Computed values

Compound & Symmetry & Case & Theory & Remark & Result \\
\hline
Al₂AuCa(0 0 1) surface & Cmcm & 3.5-Å-thick slab & PET-MAD-S 1.6 (machine-learned potential) & - & surface energy 1.3 J/m2 \\
6R-TaSe2 & R3m & Gd substituting for Ta (site 2 of 2), 1 in 8 & r2SCAN+D3(BJ) & - & density of states within about 0.4 eV of the Fermi level 0.413 states/eV per atom; spin polarisation near the Fermi level 7.86 %; net spin moment of the cell 7.313 μB; largest spin moment on one atom 6.802 μB \\
Pt₆Cr₂B & - & slab model of the (111) surface, around 14 Å in thickness, indices relative to the ordered structure's axes, outermost Cr exchanged for Mo & DFT (PBEsol) & - & net moment 0.7 μB/atom \\
CrV(1 1 1) surface & Fd3̄m & 16.6-Å-thick slab & DFT-LDA & - & density of states within about 0.2 eV of the Fermi level 0.886 states/eV per atom \\
AlLiCs₂Cl₆ & Fm3̄m & lead dopant on an aluminum site, 1 out of 4 & mBEEF & - & net spin moment of the cell 0.997 μB; largest spin moment on one atom 0.255 μB \\
PtY₃Mg₃Si₂ & P6̄2m & neutral yttrium on the magnesium site, relative to the pure elements, supercell of 27 atoms & r2SCAN meta-GGA & - & defect formation energy 0.4 eV \\
GaCuZr & Imm2 & neutral gallium vacancy, relative to the pure elements, supercell of 24 atoms & SOGGA & doubtful: it includes the strain energy of another functional's geometry & defect formation energy 3.4 eV \\
HfNb2TiO8 & Pmm2 & - & HSE06 hybrid DFT & - & density of states within about 0.4 eV of the Fermi level 0.137 states/eV per atom \\
RuCs₂O₂Cl₄(1 0 0) surface & I4/mmm & 10.9-Å-thick slab & r2SCAN meta-GGA & - & ionization energy 6.6 eV \\
SnGa₂Mn₂ & P3̄m1 & - & MACE-MPA-0 (machine-learned potential) & - & volume 17 Å³/atom \\
AgCuAu2Sn2 & Immm & (100) surface, 6.0 Å film & r2SCAN meta-GGA & - & surface energy 0.7 J/m2 \\
LaRb₂CsF₆(0 1 0) surface & C2/m & 10.5-Å-thick slab & vdW-DF3-opt1 & doubtful: it includes the strain energy of another functional's geometry & surface energy 0.3 J/m2 \\
Mg2CdO3 & Cc & (010) surface, 5.0 Å film & r2SCAN+D3(BJ)-ATM & - & ionization energy 5.5 eV \\
Ag₂Cd₂Pt & Cm & - & r2SCAN meta-GGA & - & density of states within about 0.4 eV of the Fermi level 0.301 states/eV per atom; energy of mixing from PtAg4 and PtCd4 in the I4/m structure -60.37 meV/atom \\
ordered Ba₀.₅Ca₀.₅Au(1 1 0) surface & Fm3̄m & 8.0-Å-thick slab & r2SCAN meta-GGA & - & surface energy 0.5 J/m2 \\
Au₅AgPd₂Hf₄ & I4mm & - & optPBE-vdW & - & volume 18 Å³/atom \\